We ran HISS on ZrTiN2 in #174 and found that its calculated electronic band gap is 0.00 eV.